{"compound": "α-Al₂O₃(0001)-supported Mg_5 cluster (bare support)", "system": "most favorable lying-down configuration", "method": "r²SCAN+rVV10", "r_min(Mg-Mg) within the cluster [Å]": 3.22, "d_min to surface O [Å]": 2.02, "q_B(cluster) [e]": 6.82, "Σm_Hirshfeld over the cluster atoms (spin only) [μB]": 0.0, "adhesion energy from a single-point free-cluster reference at the supported geometry (positive if bound) [eV]": 8.40}
{"compound": "4-atom Mg cluster on the W(110) surface", "system": "most stable three-dimensional or standing geometry", "method": "r²SCAN+rVV10", "r_min(Mg-Mg) within the cluster [Å]": 3.03, "d_min to surface W [Å]": 2.79, "q_B(cluster) [e]": 3.10, "Σm_Hirshfeld over the cluster atoms (spin only) [μB]": 0.0, "adhesion energy from a single-point free-cluster reference at the supported geometry (positive if bound) [eV]": 6.50}
{"compound": "a 3-atom Mg cluster on bare TiN(111), ending in Ti", "system": "lowest heaped or upright form", "method": "PBEsol", "remark": "the slab's magnetism may be an artefact; the heaped form may be barely stable, or a saddle", "r_min(Mg-Mg) within the cluster [Å]": 3.05, "d_min to surface Ti [Å]": 2.90, "Σm_Hirshfeld over the cluster atoms (spin only) [μB]": 0.2, "adhesion energy from a single-point free-cluster reference at the supported geometry (positive if bound) [eV]": 4.29}
{"compound": "Mg4 cluster adsorbed on the bare (100) surface of distorted cubic TaN", "system": "most favorable lying-down configuration", "method": "PBEsol", "remark": "a soft, vacancy-free slab, unlike the real crystal", "r_min(Mg-Mg) within the cluster [Å]": 3.05, "d_min to surface N [Å]": 2.15, "Σm_Hirshfeld over the cluster atoms (spin only) [μB]": 0.0, "adhesion energy from a single-point free-cluster reference at the supported geometry (positive if bound) [eV]": 6.02}
{"compound": "a 5-atom Mg cluster on monolayer WSe2", "system": "lowest heaped or upright form", "method": "r²SCAN+rVV10", "r_min(Mg-Mg) within the cluster [Å]": 3.02, "d_min to surface Se [Å]": 2.91, "q_B(cluster) [e]": 1.71, "Σm_Hirshfeld over the cluster atoms (spin only) [μB]": 0.0, "adhesion energy from a single-point free-cluster reference at the supported geometry (positive if bound) [eV]": 1.30}